{"compound": "gaseous RhF6", "system": "10 Pa diluted in 100 Pa N2", "method": "unimolecular rate theory on PBE0-D3(BJ)", "remark": "the same calculation in ωB97M-V missed its lab check on main-group rates; faster routes may be missing", "log10 of an upper bound on the summed rates of all one-step unimolecular decomposition channels in s⁻¹ at 100 °C": -8.8, "log10 of an upper bound on the summed rates of all one-step unimolecular decomposition channels in s⁻¹ at 200 °C": -3.8, "log10 of an upper bound on the summed rates of all one-step unimolecular decomposition channels in s⁻¹ at 300 °C": -0.8, "log10 of an upper bound on the summed rates of all one-step unimolecular decomposition channels in s⁻¹ at 400 °C": 1.2, "temperature where the upper bound to the summed rate of one-step unimolecular decomposition pathways equals 0.01 s⁻¹ [°C]": 255}
{"compound": "amorphous InGaZnO4 (cooled at 3 K/ps)", "system": "O atom (bonded to 1 In, 2 Ga and 1 Zn; 2.86 Å from the defect) at an O vacancy holding one H (charge +1; as H on metal; the missing O was bonded to 3 In; nearest metals In at 2.1 Å, In at 2.1 Å, In at 2.2 Å, Zn at 2.9 Å and Ga at 3.4 Å)", "method": "LAK on r2SCAN geometries", "remark": "such values missed their lab check; a learned potential made the glass; the sign means little, as η is near 1", "C_Q(¹⁷O) [MHz]": 2.94}